Computed values

When YSc2Ga2N5 (I4mm) is calculated with vdW-DF-C09, the volume is 11.6 Å³/atom.
When Ge3Hf3N8 (R3) is calculated with PBE, the volume is 13.7 Å³/atom.